Simulation summary

H<sub>i</sub> diffusion in AlN (wurtzite, 1+ charge state) was studied in HSE06 (remark: this method missed its lab check), where its migration barrier in the (0 0 1) plane equals 0.94 eV.